Computed values

We ran HSE06 on Ga20Ag3NaS32 [I-42m] and found that its magnetic moment is 0.00 μB per atom.
We ran r2SCAN+U on CrAgF4 [P2_1/c] (remark: the magnetic order is undecided) and found that its magnetic moment is 0.50 μB per atom.
We ran r2SCAN on Ir5Nb3 [Amm2] and found that its magnetic moment is 0.00 μB per atom.
When Ti3Si2 [P4/mbm] is calculated with r2SCAN+rVV10, the magnetic moment is 0.00 μB per atom.